Calculated properties

compound	symmetry	system	theory	remark	result
bare Si(100), with buckled dimers (p(2×2))	-	surface Si atom (bonded to 3 Si, and to Al of the adsorbate; 0.2 Å below the adsorbate-free surface's top heavy atom) beside intact adsorbed AlMe2(OiPr), coverage 0.85 per nm²	r2SCAN on r2SCAN+rVV10 geometries	at best metastable, as a reacted form is lower	Bader charge on Si in the ground state -0.28 e; Bader charge on Si in the core-hole state, including the charge of the hole -1.46 e
CHCH(O)CHC/Ru(0001)	-	-	optB88-vdW//rev-vdW-DF2	the same calculation in rev-vdW-DF2 missed its lab check	formation energy relative to CH4(g), H2O(g) and H2(g) 4.28 eV
H/AlN(0001)	-	reaction Al(CH3)3(g) + H* → Al(CH3)2* + CH4(g) (exchange with a surface group; the molecule's C atom bonds to the surface group's H atom, and the rest of the molecule stays on the surface) at a surface Al atom, H on three top atoms in four, 1.00 nm² cell	transition-state theory on ωB97M-V//r2SCAN+rVV10	not checked against measurements; other bonds change too	base-10 logarithm of the per-site rate (s⁻¹, per free site) of barrier crossing from the gas at 1 Torr and 1100 °C -2.2; base-10 logarithm of the per-site rate (s⁻¹, per free site) of barrier crossing from the gas at 1 Torr and 1350 °C -1.9; base-10 logarithm of the per-site rate (s⁻¹, per free site) of barrier crossing from the gas at 1 Torr and 1600 °C -1.6
bare TiN(100) slab	-	tricarbonyl(trimethylenemethane)ruthenium adsorbed on a full inhibitor layer of butyltrihydroxysilane (bound by Si(nBu)(OH)3 → SiC4H11O3* + ½ H2; 5.6 per nm²), 1.78 nm² cell	rev-vdW-DF2//r2SCAN+rVV10	not checked against measurements; its electronic state is in doubt	energy of molecular adsorption, with negative values meaning bound -0.32 eV
Si2N2O	Cmc21	N on O's site, charge +1, spin 1, about Cs symmetry, nucleus: O with 2 Si at 1.62 to 1.63 Å, 5.18 Å from the atom with the most spin, mean of 2 alike	r2SCAN on HSE06 geometries	HSE06, which gave the structure, may spread the hole too far	CQ(¹⁷O) -5.03 MHz; Voronoi spin population of the atom 0.005 electrons
NO adsorbed on Mo(321)	-	-	detailed balance with unit sticking on rev-vdW-DF2	this method missed its lab check on binding energies; some starts fell apart, so it may be short-lived	log10(k_des/s⁻¹) at 200 °C -21.2; log10(k_des/s⁻¹) at 300 °C -14.6; log10(k_des/s⁻¹) at 400 °C -9.9
Li/Sc co-substituted wurtzite ZnO with cation-site fractions of 4.17% Li and 4.17% Sc	-	stress-free, one quasi-random Zn44Li2Sc2O48 cell	LDA	not checked against measurements	longitudinal acoustic velocity along c (open circuit) 6.43 km s⁻¹
elemental tantalum	#229	Mn replacing Ta at the peak of the γ-surface path for a 1/2[1-11] displacement on (110)	r2SCAN	not checked against measurements	E_seg at the site nearest the fault plane, negative for binding -0.040 eV; Δγ per 1% of sites (dilute random solution estimate) 1.0 mJ/m²
Al2O3 (amorphous, 7.2 surface F per nm²)	-	surface F atom (bonded to Al; 0.5 Å below the surface's top heavy atom; one of 2 alike)	PBEsol ΔSCF on r2SCAN+rVV10 geometries	its lab check passed, but had no case like this; one small patch, and a learned potential made the glass; the surface is metastable, as it has a lower form	F 1s core-electron binding energy (CEBE) relative to vacuum after calibration to a single measured line 690.52 eV
bare Cu(111) slab	-	reaction Ru(dmbd)(CO)3 → Ru(dmbd)(CO)2* + CO* (Ru(dmbd)(CO)3 = tricarbonyl(2,3-dimethylbutadiene)ruthenium) at a full inhibitor layer of ethanol (bound by EtOH → C2H5O* + ½ H2; 4.7 per nm²), less one molecule per cell,, 1.48 nm² cell, gas at 10 Pa	transition-state theory on optB88-vdW//r2SCAN+rVV10	not checked against measurements; an unconfirmed saddle; the inhibitors move aside, over an unknown barrier; the product can fall back, so it assumes a further step that takes 1 s; the top may be a constrained point on the way into the layer; with estimated vibrations	log10 of the net rate per site in s⁻¹ at 150 °C, for this reaction in the absence of competing ones -19.4; log10 of the net rate per site in s⁻¹ at 250 °C, for this reaction in the absence of competing ones -18.9; log10 of the net rate per site in s⁻¹ at 350 °C, for this reaction in the absence of competing ones -18.5
gas-phase reaction Pt(MeCp)(CH3)3 → Pt(CH3)2 + cyclo[C(CH3)CH(CH3)CHCHCH]	-	-	r2SCAN+rVV10//PBE0-D3(BJ)	the same calculation in ωB97M-V missed its lab check on main-group barriers	single-step activation enthalpy at 298 K 190.2 kJ/mol
Cp(ads) → cyclo[CCHCHCHCH](ads) + H(ads) on the Rh(211) surface	-	-	RPBE//rev-vdW-DF2	-	barrier height from the adsorbed reactant to the transition state 1.18 eV
gaseous VCl3(NHMe)	-	name: trichloro(methylamido)vanadium	ωB97M-V//ωB97X-D3(BJ)	-	negative-ion energy change on relaxing from the neutral's geometry -0.55 eV
Cl loss from Se(CF3)Cl⁺ to give Se(CF3)⁺ in the gas phase	-	-	ωB97M-V//ωB97X-D3(BJ)	not checked against measurements	0 K dissociation energy 2.92 eV
amorphous In-Ga-Zn-O (In:Ga:Zn = 3:1:1)	-	Zn atom (bonded to 4 O at 1.93 to 2.06 Å), defect-free, quenched sample 2	r2SCAN with semicore states	such values missed their lab check; a learned potential made the glass	⁶⁷Zn NQCC (C_Q) 22.7 MHz
P adatom on Al/Ni-terminated NiAl(110)	-	-	r2SCAN+rVV10//rev-vdW-DF2	the same calculation in rev-vdW-DF2 missed its lab check	formation energy w.r.t. PH3(g) + H2(g) -1.17 eV
amorphous SiO2 with 4.1 OH per nm²	-	reaction Hhfac → hfac* + H* (by O-H scission, opening one of the surface's Si-O bonds; Hhfac = hexafluoroacetylacetone (enol)), 1.45 nm² cell, gas at 10 Pa	transition-state theory on HSE06-D3(BJ)//r2SCAN+rVV10	r2SCAN+rVV10 missed its lab check on sticking probabilities; one patch of a glass that a learned potential made; the slab has a lower form; with estimated vibrations	log10 of the rate constant from the adsorbed state in s⁻¹ at 250 °C 0.4
amorphous Si3N4 surface with 4.3 NH2 nm⁻² and 4.3 NH nm⁻²	-	reaction N-[C2H6ClSi]* + HfCl4 → N-HfCl3* + [C2H6ClSi]Cl at a full inhibitor layer of dichlorodimethylsilane (bound by SiMe2Cl2 + H* → SiC2H6Cl* + HCl; 2.6 per nm²), less one molecule per cell,, 1.16 nm² cell, gas at 10 Pa	transition-state theory on HSE06-D3(BJ)//r2SCAN+rVV10	not checked against measurements; an unconfirmed saddle; its edge-sharing tetrahedra may be unusually reactive; one patch of a glass that a learned potential made; the slab has a lower form; with estimated vibrations	log10 of the net rate per site in s⁻¹ at 150 °C, for this reaction in the absence of competing ones -29.1; log10 of the net rate per site in s⁻¹ at 250 °C, for this reaction in the absence of competing ones -21.1; log10 of the net rate per site in s⁻¹ at 350 °C, for this reaction in the absence of competing ones -15.6
gaseous Ru(CO)3(PMe3)	-	name: tricarbonyl(trimethylphosphine)ruthenium	ωB97M-V without VV10//ωB97X-D3(BJ)	not checked against measurements	mean static electronic polarizability volume α′ 22.5 Å3
alpha-calcium difluoride	-	diffusion of interstitial As, path: the lowest for long-range travel within one plane, charge -1	DD-r2SCAN	not checked against measurements	activation energy for migration 0.10 eV
adsorbed AlF(CH3CH(CH2)CH3)2 on the aluminum-terminated (110) surface of Al3Ti	-	-	rev-vdW-DF2	some starts fell apart, so it may be short-lived	vibrational zero-point energy change accompanying adsorption -0.02 eV; q_ads (Bader) -0.97 e; work-function difference between the surface with and without the adsorbate, one adsorbate per 1.87 nm² -0.11 eV; harmonic ν_max of the adsorbate 3026 cm⁻¹
amorphous-phase InGaZnO4	-	In atom (with a share of the trapped electrons; neighbours O at 2.10, 2.16, 2.25 and 2.26 Å; nearest metal Ga at 2.63 Å; 1.86 Å from the defect) at an O vacancy (charge 0; the missing O was bonded to 2 In and 1 Ga; nearest metals Ga at 1.7 Å, In at 1.9 Å, In at 2.7 Å, In at 3.5 Å and In at 3.6 Å)	r2SCAN	not checked against measurements; a learned potential made the glass; with the core hole its sign may differ	initial-state ΔBE(In 1s) vs. the In mean in the defect-free film -0.09 eV; In 1s BE shift (initial state only, same atom, defective minus pristine) 0.14 eV
HfBr4 adsorbed on amorphous HfO2 with 6.7 OH per nm²	-	coverage 0.84 per nm², intact	HSE06-D3//r2SCAN+rVV10	not checked against measurements; one small patch, and a learned potential made the glass	Ead (negative values indicate attraction to the surface) -3.17 eV
ZnO (P63mc) with Ti on 2.78% of the Zn sites (1.2×10²¹ cm⁻³)	-	periodic array of neutral dopants, at the undoped r2SCAN lattice, no spin-orbit coupling	LAK on r2SCAN geometries	not checked against measurements	mean energy of the second-lowest Ti d level in the conduction band (above the valence band edge) 3.16 eV; bottom of the second-lowest Ti d level in the conduction band (above the valence band edge) 3.13 eV; top of the second-lowest Ti d level in the conduction band (above the valence band edge) 3.23 eV; filling of the second-lowest Ti d level in the conduction band 0.0 %; share on Ti of the second-lowest Ti d level in the conduction band 80 %
(2×1)-reconstructed Si0.5Ge0.5(100) with each dimer atom capped by one H	-	reaction Ge-H* + AsH3 → Ge-AsH2* + H2, 1.22 nm² cell, gas at 10 Pa	transition-state theory on ωB97M-V//r2SCAN+rVV10	r2SCAN+rVV10 missed its lab check on sticking probabilities; one random arrangement of the alloy; with estimated vibrations	Arrhenius activation energy referenced to the adsorbed state at 250 °C 2.35 eV; log10 of the rate constant from the adsorbed state in s⁻¹ at 250 °C -10.5; log10(k_−1/s⁻¹) for the reverse step at 250 °C -10.2; log10 of the probability of reaction per gas-surface collision at 250 °C -23.1
Ir3Ta	#221	superlattice extrinsic stacking fault (SESF) on (111), with a shift of 1/3[-1-12] on each of two neighbouring planes	r2SCAN	rough	normal displacement across the fault (positive for expansion) -0.03 Å
the gas-phase dissociation Sn(OH)(dmap) → Sn(dmap) + OH	-	dmap: 1-dimethylamino-2-propoxo	B2GP-PLYP-D3(BJ)//ωB97X-D3(BJ)	not checked against measurements	bond dissociation energy (BDE) at 0 K 4.14 eV
Pt2Al3	#164	antisite mixing between the sublattices, long-range order parameter 0.75, where 1 is ordered and 0 random	PBEsol	-	density ρ 9.65 g cm⁻³; volumetric strain with respect to the ideal crystal with an equal number of sites (error bar of at least 0.5 percentage points) 2.2 %
CH2NH adsorbate on the Ni/Si-terminated NiSi(111) facet	-	-	RPBE//rev-vdW-DF2	the same calculation in rev-vdW-DF2 missed its lab check on binding energies	harmonic Gibbs free energy of adsorption at 10 Pa and 200 °C -0.30 eV; harmonic Gibbs free energy of adsorption at 10 Pa and 300 °C -0.02 eV; harmonic Gibbs free energy of adsorption at 10 Pa and 400 °C 0.26 eV
gas-phase dissociation PhCN → Ph + CN	-	parent molecule: benzonitrile	CCSD(T)//ωB97X-D3(BJ)	not checked against measurements	bond dissociation energy (BDE) at 0 K 5.73 eV
amorphous ternary oxide containing gallium and zinc in a mole ratio of 1 to 1	-	O atom (bonded to 1 Ga and 3 Zn; to 1 Ga and 2 Zn without the defect; 3.30 Å from the defect) at interstitial H (charge +1; as a hydroxyl; nearest metals Ga at 2.4 Å, Ga at 2.4 Å, Ga at 2.9 Å, Ga at 3.1 Å and Ga at 3.7 Å)	HSE06 on r2SCAN geometries	such values missed their lab check; a learned potential made the glass; the sign means little, as η is near 1	oxygen-17 quadrupolar coupling C_Q 3.17 MHz
AuAl2	Fm-3m	fluorite-type structure, in tension along [110], other stresses relaxed	RPBE	not checked against measurements	engineering tensile strain at peak stress 20 %